Simulation summary

Pd2Al3 in P-3m1, no. 164, at stoichiometry by r²SCAN + transition-state theory with r²SCAN vibrations (remark: this method missed its lab check on diffusion in compounds; a lower path may exist) => Arrhenius activation energy at 300 °C of the net-transport (not tracer) diffusivity of Al (along c) 1.20 eV, log10 of the net-transport (not tracer) diffusivity of Al in cm²/s at 100 °C (along c) -17.4, log10 of the net-transport (not tracer) diffusivity of Al in cm²/s at 300 °C (along c) -11.8, log10 of the net-transport (not tracer) diffusivity of Al in cm²/s at 400 °C (along c) -10.2, prefactor of the net-transport (not tracer) diffusivity of Al (along c) 0.06 cm²/s, activation volume of the net-transport (not tracer) diffusivity of Al (along c) -0.63 atomic volumes
Al2Lu in Fd-3m, stoichiometric crystal by PBEsol + transition-state theory with r²SCAN vibrations (remark: the same calculation in r2SCAN missed its lab check on diffusion in compounds; a lower path may exist) => Arrhenius activation energy at 300 °C of the net-transport (not tracer) diffusivity of Al 2.31 eV, log10 of the net-transport (not tracer) diffusivity of Al in cm²/s at 100 °C -32.2, log10 of the net-transport (not tracer) diffusivity of Al in cm²/s at 300 °C -21.3, log10 of the net-transport (not tracer) diffusivity of Al in cm²/s at 400 °C -18.3
Al2Sc in Fd-3m, no. 227, at stoichiometry by r²SCAN + transition-state theory with r²SCAN vibrations (remark: this method missed its lab check on diffusion in compounds; a lower path may exist) => Arrhenius activation energy at 300 °C of the net-transport (not tracer) diffusivity of Al 2.23 eV, log10 of the net-transport (not tracer) diffusivity of Al in cm²/s at 100 °C -31.3, log10 of the net-transport (not tracer) diffusivity of Al in cm²/s at 300 °C -20.8, log10 of the net-transport (not tracer) diffusivity of Al in cm²/s at 400 °C -17.9, prefactor of the net-transport (not tracer) diffusivity of Al 0.07 cm²/s, activation volume of the net-transport (not tracer) diffusivity of Al 0.66 atomic volumes
Al3Nb in I4/mmm, no. 139, stoichiometric compound, Al3Ti-type (D0_22) structure by r²SCAN + transition-state theory with r²SCAN vibrations (remark: this method missed its lab check on diffusion in compounds; leaves out a mechanism that could be faster; a lower path may exist) => Arrhenius activation energy at 300 °C of the net-transport (not tracer) diffusivity of Al (along c) 3.41 eV, log10 of the net-transport (not tracer) diffusivity of Al in cm²/s at 100 °C (along c) -46.7, log10 of the net-transport (not tracer) diffusivity of Al in cm²/s at 300 °C (along c) -30.7, log10 of the net-transport (not tracer) diffusivity of Al in cm²/s at 400 °C (along c) -26.2, prefactor of the net-transport (not tracer) diffusivity of Al (along c) 0.2 cm²/s, activation volume of the net-transport (not tracer) diffusivity of Al (along c) 1.12 atomic volumes
Al3Zr in I4/mmm, no. 139, stoichiometric, D0_23 structure by r²SCAN + transition-state theory with r²SCAN vibrations (remark: this method missed its lab check on diffusion in compounds; a lower path may exist) => Arrhenius activation energy at 300 °C of the net-transport (not tracer) diffusivity of Al (in the basal plane) 2.61 eV, log10 of the net-transport (not tracer) diffusivity of Al in cm²/s at 100 °C (in the basal plane) -37.0, log10 of the net-transport (not tracer) diffusivity of Al in cm²/s at 300 °C (in the basal plane) -24.7, log10 of the net-transport (not tracer) diffusivity of Al in cm²/s at 400 °C (in the basal plane) -21.3, prefactor of the net-transport (not tracer) diffusivity of Al (in the basal plane) 0.01 cm²/s, activation volume of the net-transport (not tracer) diffusivity of Al (in the basal plane) 0.84 atomic volumes
Zr4Al3 in P6/mmm, no. 191, 0.2 at% Al above stoichiometry by PBEsol + transition-state theory with r²SCAN vibrations (remark: the same calculation in r2SCAN missed its lab check on diffusion in compounds; leaves out a mechanism that could be faster; a lower path may exist) => Arrhenius activation energy at 300 °C of the net-transport (not tracer) diffusivity of Al (in the basal plane) 3.52 eV, log10 of the net-transport (not tracer) diffusivity of Al in cm²/s at 100 °C (in the basal plane) -48.7, log10 of the net-transport (not tracer) diffusivity of Al in cm²/s at 300 °C (in the basal plane) -32.2, log10 of the net-transport (not tracer) diffusivity of Al in cm²/s at 400 °C (in the basal plane) -27.6
Ru2Al3 in I4/mmm, stoichiometric crystal by PBEsol + transition-state theory with r²SCAN vibrations (remark: the same calculation in r2SCAN missed its lab check on diffusion in compounds; a lower path may exist; uses lower magnetic states in which it wasn't relaxed) => Arrhenius activation energy at 300 °C of the net-transport (not tracer) diffusivity of Al (along c) 4.24 eV, log10 of the net-transport (not tracer) diffusivity of Al in cm²/s at 100 °C (along c) -57.6, log10 of the net-transport (not tracer) diffusivity of Al in cm²/s at 300 °C (along c) -37.7, log10 of the net-transport (not tracer) diffusivity of Al in cm²/s at 400 °C (along c) -32.1
Al3Y in P63/mmc, no. 194, at stoichiometry by RPBE + transition-state theory with r²SCAN vibrations (remark: the same calculation in r2SCAN missed its lab check on diffusion in compounds; a lower path may exist) => Arrhenius activation energy at 300 °C of the net-transport (not tracer) diffusivity of Al (along c) 2.22 eV, log10 of the net-transport (not tracer) diffusivity of Al in cm²/s at 100 °C (along c) -30.6, log10 of the net-transport (not tracer) diffusivity of Al in cm²/s at 300 °C (along c) -20.2, log10 of the net-transport (not tracer) diffusivity of Al in cm²/s at 400 °C (along c) -17.3
Cu3Al in Pmmn, no. 59, Cu-rich by 0.2 at.%, lattice parameter a smaller than b by RPBE + transition-state theory with r²SCAN vibrations (remark: the same calculation in r2SCAN missed its lab check on diffusion in compounds; leaves out a mechanism that could be faster; a lower path may exist) => Arrhenius activation energy at 300 °C of the net-transport (not tracer) diffusivity of Al (along c) 2.18 eV, log10 of the net-transport (not tracer) diffusivity of Al in cm²/s at 100 °C (along c) -28.3, log10 of the net-transport (not tracer) diffusivity of Al in cm²/s at 300 °C (along c) -18.7, log10 of the net-transport (not tracer) diffusivity of Al in cm²/s at 400 °C (along c) -15.9
ZrAl in Cmcm, no. 63, 0.2 at% Zr above stoichiometry by PBEsol + transition-state theory with r²SCAN vibrations (remark: the same calculation in r2SCAN missed its lab check on diffusion in compounds; a lower path may exist) => Arrhenius activation energy at 300 °C of the net-transport (not tracer) diffusivity of Al (along a) 2.90 eV, log10 of the net-transport (not tracer) diffusivity of Al in cm²/s at 100 °C (along a) -42.3, log10 of the net-transport (not tracer) diffusivity of Al in cm²/s at 300 °C (along a) -28.8, log10 of the net-transport (not tracer) diffusivity of Al in cm²/s at 400 °C (along a) -24.9
Al4Ca in I4/mmm, no. 139, 0.2 at% Ca above stoichiometry by r²SCAN + transition-state theory with r²SCAN vibrations (remark: this method missed its lab check on diffusion in compounds; a lower path may exist) => Arrhenius activation energy at 300 °C of the net-transport (not tracer) diffusivity of Al (along c) 0.64 eV, log10 of the net-transport (not tracer) diffusivity of Al in cm²/s at 100 °C (along c) -12.0, log10 of the net-transport (not tracer) diffusivity of Al in cm²/s at 300 °C (along c) -8.9, log10 of the net-transport (not tracer) diffusivity of Al in cm²/s at 400 °C (along c) -8.1, prefactor of the net-transport (not tracer) diffusivity of Al (along c) 0.0005 cm²/s, activation volume of the net-transport (not tracer) diffusivity of Al (along c) -0.24 atomic volumes
Re2Al in I4/mmm, 0.2 at.% excess Re by PBEsol + transition-state theory with r²SCAN vibrations (remark: the same calculation in r2SCAN missed its lab check on diffusion in compounds; a lower path may exist) => Arrhenius activation energy at 300 °C of the net-transport (not tracer) diffusivity of Al (in the basal plane) 5.17 eV, log10 of the net-transport (not tracer) diffusivity of Al in cm²/s at 100 °C (in the basal plane) -72.5, log10 of the net-transport (not tracer) diffusivity of Al in cm²/s at 300 °C (in the basal plane) -48.1, log10 of the net-transport (not tracer) diffusivity of Al in cm²/s at 400 °C (in the basal plane) -41.4
OsAl in Pm-3m, no. 221, at stoichiometry by r²SCAN + transition-state theory with r²SCAN vibrations (remark: this method missed its lab check on diffusion in compounds; uses lower magnetic states in which it wasn't relaxed; a lower path may exist) => Arrhenius activation energy at 300 °C of the net-transport (not tracer) diffusivity of Al 5.25 eV, log10 of the net-transport (not tracer) diffusivity of Al in cm²/s at 100 °C -69.4, log10 of the net-transport (not tracer) diffusivity of Al in cm²/s at 300 °C -44.6, log10 of the net-transport (not tracer) diffusivity of Al in cm²/s at 400 °C -37.7, prefactor of the net-transport (not tracer) diffusivity of Al 40 cm²/s, activation volume of the net-transport (not tracer) diffusivity of Al 1.35 atomic volumes
Al2La in Fd-3m, no. 227, 0.2 at% La above stoichiometry by RPBE + transition-state theory with r²SCAN vibrations (remark: the same calculation in r2SCAN missed its lab check on diffusion in compounds; a lower path may exist) => Arrhenius activation energy at 300 °C of the net-transport (not tracer) diffusivity of Al 1.50 eV, log10 of the net-transport (not tracer) diffusivity of Al in cm²/s at 100 °C -23.3, log10 of the net-transport (not tracer) diffusivity of Al in cm²/s at 300 °C -16.2, log10 of the net-transport (not tracer) diffusivity of Al in cm²/s at 400 °C -14.2
Al3Ti in I4/mmm, no. 139, D0_22 structure, 0.2 at.% excess Al by PBEsol + transition-state theory with r²SCAN vibrations (remark: the same calculation in r2SCAN missed its lab check on diffusion in compounds) => Arrhenius activation energy at 300 °C of the net-transport (not tracer) diffusivity of Al (in the basal plane) 3.06 eV, log10 of the net-transport (not tracer) diffusivity of Al in cm²/s at 100 °C (in the basal plane) -42.9, log10 of the net-transport (not tracer) diffusivity of Al in cm²/s at 300 °C (in the basal plane) -28.5, log10 of the net-transport (not tracer) diffusivity of Al in cm²/s at 400 °C (in the basal plane) -24.5
CuAl in C2/m, 0.2 at.% excess Al, cell with β = 125° by r²SCAN + transition-state theory with r²SCAN vibrations (remark: this method missed its lab check on diffusion in compounds; leaves out a mechanism that could be faster; a lower path may exist) => Arrhenius activation energy at 300 °C of the net-transport (not tracer) diffusivity of Al (along a) 1.90 eV, log10 of the net-transport (not tracer) diffusivity of Al in cm²/s at 100 °C (along a) -26.3, log10 of the net-transport (not tracer) diffusivity of Al in cm²/s at 300 °C (along a) -18.1, log10 of the net-transport (not tracer) diffusivity of Al in cm²/s at 400 °C (along a) -15.6, prefactor of the net-transport (not tracer) diffusivity of Al (along a) 0.03 cm²/s, activation volume of the net-transport (not tracer) diffusivity of Al (along a) -0.04 atomic volumes
Al8Mo3 in C2/m, no. 12, at stoichiometry, unit cell with monoclinic angle β = 101° by RPBE + transition-state theory with r²SCAN vibrations (remark: the same calculation in r2SCAN missed its lab check on diffusion in compounds; a lower path may exist) => Arrhenius activation energy at 300 °C of the net-transport (not tracer) diffusivity of Al (along b) 2.60 eV, log10 of the net-transport (not tracer) diffusivity of Al in cm²/s at 100 °C (along b) -36.5, log10 of the net-transport (not tracer) diffusivity of Al in cm²/s at 300 °C (along b) -24.3, log10 of the net-transport (not tracer) diffusivity of Al in cm²/s at 400 °C (along b) -20.9
CuAl2 in I4/mcm, no. 140, 0.2 at% Cu above stoichiometry by RPBE + transition-state theory with r²SCAN vibrations (remark: the same calculation in r2SCAN missed its lab check on diffusion in compounds; a lower path may exist) => Arrhenius activation energy at 300 °C of the net-transport (not tracer) diffusivity of Al (in the basal plane) 1.49 eV, log10 of the net-transport (not tracer) diffusivity of Al in cm²/s at 100 °C (in the basal plane) -22.5, log10 of the net-transport (not tracer) diffusivity of Al in cm²/s at 300 °C (in the basal plane) -15.5, log10 of the net-transport (not tracer) diffusivity of Al in cm²/s at 400 °C (in the basal plane) -13.6
AuAl in P21/m, no. 11, off-stoichiometric, +0.2 at.% Au, cell angle beta = 92 deg by r²SCAN + transition-state theory with r²SCAN vibrations (remark: this method missed its lab check on diffusion in compounds; a lower path may exist) => Arrhenius activation energy at 300 °C of the net-transport (not tracer) diffusivity of Al (across (001)) 1.12 eV, log10 of the net-transport (not tracer) diffusivity of Al in cm²/s at 100 °C (across (001)) -17.6, log10 of the net-transport (not tracer) diffusivity of Al in cm²/s at 300 °C (across (001)) -12.3, log10 of the net-transport (not tracer) diffusivity of Al in cm²/s at 400 °C (across (001)) -10.8, prefactor of the net-transport (not tracer) diffusivity of Al (across (001)) 0.004 cm²/s, activation volume of the net-transport (not tracer) diffusivity of Al (across (001)) 0.78 atomic volumes
Zr3Al in Pm-3m, no. 221, 0.2 at% Al above stoichiometry by RPBE + transition-state theory with r²SCAN vibrations (remark: the same calculation in r2SCAN missed its lab check on diffusion in compounds; leaves out a mechanism that could be faster; a lower path may exist) => Arrhenius activation energy at 300 °C of the net-transport (not tracer) diffusivity of Al 2.62 eV, log10 of the net-transport (not tracer) diffusivity of Al in cm²/s at 100 °C -39.1, log10 of the net-transport (not tracer) diffusivity of Al in cm²/s at 300 °C -26.7, log10 of the net-transport (not tracer) diffusivity of Al in cm²/s at 400 °C -23.3
NiAl in Pm-3m, 0.2 at.% excess Al by r²SCAN + transition-state theory with r²SCAN vibrations (remark: this method missed its lab check on diffusion in compounds; a lower path may exist) => Arrhenius activation energy at 300 °C of the net-transport (not tracer) diffusivity of Al 3.44 eV, log10 of the net-transport (not tracer) diffusivity of Al in cm²/s at 100 °C -47.7, log10 of the net-transport (not tracer) diffusivity of Al in cm²/s at 300 °C -31.6, log10 of the net-transport (not tracer) diffusivity of Al in cm²/s at 400 °C -27.1, prefactor of the net-transport (not tracer) diffusivity of Al 0.04 cm²/s, activation volume of the net-transport (not tracer) diffusivity of Al 1.35 atomic volumes
HfAl in Cmcm, no. 63, at stoichiometry by RPBE + transition-state theory with r²SCAN vibrations (remark: the same calculation in r2SCAN missed its lab check on diffusion in compounds; a lower path may exist) => Arrhenius activation energy at 300 °C of the net-transport (not tracer) diffusivity of Al (along b) 4.46 eV, log10 of the net-transport (not tracer) diffusivity of Al in cm²/s at 100 °C (along b) -59.7, log10 of the net-transport (not tracer) diffusivity of Al in cm²/s at 300 °C (along b) -38.7, log10 of the net-transport (not tracer) diffusivity of Al in cm²/s at 400 °C (along b) -32.9
Al3Ni in Pnma, no. 62, 0.2 at% Ni above stoichiometry by RPBE + transition-state theory with r²SCAN vibrations (remark: the same calculation in r2SCAN missed its lab check on diffusion in compounds; leaves out a mechanism that could be faster; a lower path may exist) => Arrhenius activation energy at 300 °C of the net-transport (not tracer) diffusivity of Al (along c) 1.47 eV, log10 of the net-transport (not tracer) diffusivity of Al in cm²/s at 100 °C (along c) -21.9, log10 of the net-transport (not tracer) diffusivity of Al in cm²/s at 300 °C (along c) -14.9, log10 of the net-transport (not tracer) diffusivity of Al in cm²/s at 400 °C (along c) -13.0
PdAl in P213, stoichiometric crystal by r²SCAN + transition-state theory with r²SCAN vibrations (remark: this method missed its lab check on diffusion in compounds) => Arrhenius activation energy at 300 °C of the net-transport (not tracer) diffusivity of Al 2.81 eV, log10 of the net-transport (not tracer) diffusivity of Al in cm²/s at 100 °C -38.8, log10 of the net-transport (not tracer) diffusivity of Al in cm²/s at 300 °C -25.5, log10 of the net-transport (not tracer) diffusivity of Al in cm²/s at 400 °C -21.9, prefactor of the net-transport (not tracer) diffusivity of Al 0.2 cm²/s, activation volume of the net-transport (not tracer) diffusivity of Al 1.00 atomic volumes
Al3Lu in Pm-3m, no. 221, 0.2 at% Al above stoichiometry by RPBE + transition-state theory with r²SCAN vibrations (remark: the same calculation in r2SCAN missed its lab check on diffusion in compounds; a lower path may exist) => Arrhenius activation energy at 300 °C of the net-transport (not tracer) diffusivity of Al 1.40 eV, log10 of the net-transport (not tracer) diffusivity of Al in cm²/s at 100 °C -20.0, log10 of the net-transport (not tracer) diffusivity of Al in cm²/s at 300 °C -13.4, log10 of the net-transport (not tracer) diffusivity of Al in cm²/s at 400 °C -11.6
Ni5Al3 in Cmmm, no. 65, Al-rich by 0.2 at.%, lattice parameter a smaller than b by r²SCAN + transition-state theory with r²SCAN vibrations (remark: this method missed its lab check on diffusion in compounds; a lower path may exist) => Arrhenius activation energy at 300 °C of the net-transport (not tracer) diffusivity of Al (along a) 3.20 eV, log10 of the net-transport (not tracer) diffusivity of Al in cm²/s at 100 °C (along a) -46.5, log10 of the net-transport (not tracer) diffusivity of Al in cm²/s at 300 °C (along a) -31.4, log10 of the net-transport (not tracer) diffusivity of Al in cm²/s at 400 °C (along a) -27.2, prefactor of the net-transport (not tracer) diffusivity of Al (along a) 0.0007 cm²/s, activation volume of the net-transport (not tracer) diffusivity of Al (along a) 0.91 atomic volumes
Al3Li in Pm-3m, no. 221, at stoichiometry by r²SCAN + transition-state theory with r²SCAN vibrations (remark: this method missed its lab check on diffusion in compounds; a lower path may exist) => Arrhenius activation energy at 300 °C of the net-transport (not tracer) diffusivity of Al 1.68 eV, log10 of the net-transport (not tracer) diffusivity of Al in cm²/s at 100 °C -23.9, log10 of the net-transport (not tracer) diffusivity of Al in cm²/s at 300 °C -16.1, log10 of the net-transport (not tracer) diffusivity of Al in cm²/s at 400 °C -13.8, prefactor of the net-transport (not tracer) diffusivity of Al 0.06 cm²/s, activation volume of the net-transport (not tracer) diffusivity of Al 0.95 atomic volumes
Al3Sc in Pm-3m, no. 221, 0.2 at% Al above stoichiometry by RPBE + transition-state theory with r²SCAN vibrations (remark: the same calculation in r2SCAN missed its lab check on diffusion in compounds; a lower path may exist) => Arrhenius activation energy at 300 °C of the net-transport (not tracer) diffusivity of Al 2.35 eV, log10 of the net-transport (not tracer) diffusivity of Al in cm²/s at 100 °C -32.4, log10 of the net-transport (not tracer) diffusivity of Al in cm²/s at 300 °C -21.3, log10 of the net-transport (not tracer) diffusivity of Al in cm²/s at 400 °C -18.2
Al2Ti in Cmmm, no. 65, Al-rich by 0.2 at.%, lattice parameter a smaller than b by PBEsol + transition-state theory with r²SCAN vibrations (remark: the same calculation in r2SCAN missed its lab check on diffusion in compounds; a lower path may exist) => Arrhenius activation energy at 300 °C of the net-transport (not tracer) diffusivity of Al (along c) 3.17 eV, log10 of the net-transport (not tracer) diffusivity of Al in cm²/s at 100 °C (along c) -43.3, log10 of the net-transport (not tracer) diffusivity of Al in cm²/s at 300 °C (along c) -28.4, log10 of the net-transport (not tracer) diffusivity of Al in cm²/s at 400 °C (along c) -24.2
Pt2Al3 in P-3m1, no. 164, 0.2 at% Pt above stoichiometry by PBEsol + transition-state theory with r²SCAN vibrations (remark: the same calculation in r2SCAN missed its lab check on diffusion in compounds; a lower path may exist) => Arrhenius activation energy at 300 °C of the net-transport (not tracer) diffusivity of Al (along c) 2.32 eV, log10 of the net-transport (not tracer) diffusivity of Al in cm²/s at 100 °C (along c) -32.6, log10 of the net-transport (not tracer) diffusivity of Al in cm²/s at 300 °C (along c) -22.2, log10 of the net-transport (not tracer) diffusivity of Al in cm²/s at 400 °C (along c) -19.1
Al5W in P6322, no. 182, 0.2 at% W above stoichiometry by RPBE + transition-state theory with r²SCAN vibrations (remark: the same calculation in r2SCAN missed its lab check on diffusion in compounds; a lower path may exist) => Arrhenius activation energy at 300 °C of the net-transport (not tracer) diffusivity of Al (in the basal plane) 1.56 eV, log10 of the net-transport (not tracer) diffusivity of Al in cm²/s at 100 °C (in the basal plane) -22.9, log10 of the net-transport (not tracer) diffusivity of Al in cm²/s at 300 °C (in the basal plane) -15.6, log10 of the net-transport (not tracer) diffusivity of Al in cm²/s at 400 °C (in the basal plane) -13.6
PtAl2 in Fm-3m, no. 225, at stoichiometry by PBEsol + transition-state theory with r²SCAN vibrations (remark: the same calculation in r2SCAN missed its lab check on diffusion in compounds; a lower path may exist) => Arrhenius activation energy at 300 °C of the net-transport (not tracer) diffusivity of Al 1.65 eV, log10 of the net-transport (not tracer) diffusivity of Al in cm²/s at 100 °C -23.6, log10 of the net-transport (not tracer) diffusivity of Al in cm²/s at 300 °C -15.9, log10 of the net-transport (not tracer) diffusivity of Al in cm²/s at 400 °C -13.7